{"compound": "V_O + S near the interface of a-HfO2 on a-In2O3", "system": "5.4 Å into the amorphous HfO2 from interface 1", "method": "HISS", "remark": "one site in one model; a nearby site is lower; a lower state of another sort isn't counted; a lower structure may be missing; the defect moves or rebonds away from this site; includes a wider rearrangement of the stack; an unsure charge correction; its depth differs with its charge; not checked against measurements", "passivation reaction energy (negative if exothermic) exchanging atoms with orthorhombic S8, Fermi level at mid-gap of amorphous In2O3 [eV]": -5.63, "ΔE for passivation by H2S with H2 released, negative if exothermic, E_F at mid-gap of a-In2O3 [eV]": -5.13}